Calculated properties

Task: estimate the HSE06 result for the (1 1 0) facet of MgLa2Y [P4mm, no. 99] (7.8 Å thick film).
Answer: work function 3.01 eV

Task: estimate the PBEsol result for the (11-20) facet of Sc2AuGa3 [P3m1, no. 156] (8.6 Å thick film).
Answer: work function 4.36 eV

Task: estimate the LDA result for the (100) surface of BaNiRuGe2 [I-4m2] (6.1 Å film) (remark: doubtful).
Answer: work function 3.21 eV

Q: What does HSE06 give for the (11-20) facet of InVSe2 [P-6m2, no. 187] (9.8 Å thick film)?
A: The work function is 4.73 eV.

Q: What does r2SCAN give for the (0 0 1) facet of La2NiAu2 [C2/m, no. 12] (10.5 Å thick film)?
A: The work function is 2.88 eV.

Task: estimate the HSE06 result for the (1 1 0) facet of BaSr4Ca8 [C2/m, no. 12] (10.3 Å thick film).
Answer: work function 2.65 eV

Q: What does GAM give for a neutral copper-on-tin antisite in a sheet of Cu2SnBr6 (36-atom host supercell)?
A: The work function is 5.98 eV.

Task: estimate the mTASK result for the (11-20) facet of Au2SbTe [R-3m, no. 166] (4.0 Å thick film).
Answer: work function 4.38 eV

Q: What does r2SCAN+SOC give for the (1 0 1) facet of ZrPd2Zn2 [P4/mbm, no. 127] (10.6 Å thick film)?
A: The work function is 4.01 eV.

Task: estimate the OFR2 result for a sheet of Nb3WSe8 [Cm] (2 layers).
Answer: work function 5.46 eV

Q: What does MVS give for the (1 1 0) facet of TiAl8 [I4/mmm, no. 139] (12.2 Å thick film)?
A: The work function is 4.30 eV.

Task: estimate the HSE06 result for the (1 1 0) facet of Ca3MgIn4 [P4/mmm, no. 123] (13.1 Å thick film) (remark: doubtful: the cell's symmetry or starting geometry may have kept it from a lower structure).
Answer: work function 3.37 eV

Q: What does r2SCAN+D3(BJ)+SOC give for the (0 0 1) facet of Mg6Ga5Al [Immm, no. 71] (6.4 Å thick film)?
A: The work function is 3.72 eV.

Task: estimate the r2SCAN result for the (001) surface of LaGa3 [C2/m] (20.8 Å film).
Answer: work function 3.93 eV

Q: What does r2SCAN give for a (101) thin film of TaCu (roughly 10 Å in thickness, a {221} face of the cubic parent, outermost copper substituted with aluminum)?
A: The work function is 4.63 eV.

Task: estimate the r2SCAN result for a (11-20) thin film of CoNiCu3 (≈7 Å thick, Co → Ir substitution at the outermost Co sites) (remark: doubtful).
Answer: work function 4.54 eV

Task: estimate the PBEsol result for a (110) thin film of Nb8Mo (≈14 Å thick, Nb → Ta substitution at the outermost Nb sites).
Answer: work function 4.85 eV

Q: What does PBEsol give for the (11-20) facet of BaNiGe2 [R-3m, no. 166] (6.1 Å thick film)?
A: The work function is 3.15 eV.

Q: What does r2SCAN+D3(BJ) give for an atomically thin sheet of ZrVS2Se2 [P2/m, no. 10] (number of layers: 1)?
A: The work function is 5.96 eV.

Task: estimate the TM result for the (1 1 0) facet of Pd8ZnIn2 [C2/m, no. 12] (11.7 Å thick film).
Answer: work function 4.50 eV

Q: What does r2SCAN give for the (1 0 0) facet of La4RuIr [Cmmm, no. 65] (4.7 Å thick film)?
A: The work function is 2.80 eV.

Task: estimate the HSE03 result for the (11-20) facet of 4H-Ag (8.6 Å thick film) (remark: doubtful).
Answer: work function 4.06 eV
As measured, Ag (phase not stated) has a work function of 4.26 eV (relatively uncertain, photoemission).

Q: What does r2SCAN give for the (1 1 0) facet of Hf5NbFe4 [P4/mmm, no. 123] (8.8 Å thick film)?
A: The work function is 4.28 eV.

Q: What does r2SCAN+rVV10 give for the (0 1 0) facet of MnBiO4 [Cmmm, no. 65] (13.5 Å thick film)?
A: The work function is 6.06 eV.